Calculated properties

Q: What does HSE06 hybrid DFT give for Cl1 S4 Sb3 [Cc, No. 9]?
A: The volume is 34 Å3/atom.

Task: estimate the r²SCAN+rVV10 result for Mg1 Te5 Zn4 [I$\bar{4}$m2, No. 119].
Answer: r2SCAN phonon thermal conductivity in the a direction at 300 K from Boltzmann transport theory 13.62 W m-1 K-1, b-axis lattice thermal conductivity at 300 K from the Boltzmann transport equation with r2SCAN 13.62 W m-1 K-1, phonon thermal conductivity along the c axis at 300 K from r2SCAN Boltzmann transport calculations 8.64 W m-1 K-1, κ-weighted median phonon MFP (r2SCAN, BTE, 300 K) 289.9 nm, average LTC at 300 K excluding isotope scattering, from r2SCAN Boltzmann transport calculations 12.35 W m-1 K-1 and Γ$_{4ph}$/Γ$_{total}$ of heat-carrying phonons at 300 K (r2SCAN, BTE) 24.9 %

Q: What does HSE06 hybrid DFT give for I8 Na2 Sr3 [C2/m, No. 12]?
A: The calculated direct band gap is 4.80 eV.

Task: estimate the r2SCAN meta-GGA result for Hf1 Sb1 Sc1 [I4/mmm, No. 139].
Answer: total magnetic moment per atom 0.0 Bohr magnetons per atom

Task: estimate the phonons alone in r²SCAN, at 300 K result for rock-salt ScSe [Fm-3m] (spin-orbit: if heavy).
Answer: phonon-limited electrical resistivity at 300 K 55.80 micro-ohm cm and r2SCAN electron mean free path at 300 K, including any spin-orbit correction 1.8 nm

Task: estimate the r2SCAN meta-GGA result for Pd1 Pt4 Y1 [F$\bar{4}$3m, No. 216].
Answer: volume 18 Å3/atom

Task: estimate the HSE06 hybrid DFT result for Cs2AgTaS4 [Fddd].
Answer: calculated direct band gap 3.64 eV

Q: What does r2SCAN meta-GGA give for a Hf1 Zr2(21$\bar{3}$1) slab [P6/mmm, No. 191]?
A: The surface energy σ is 2.1 J m⁻².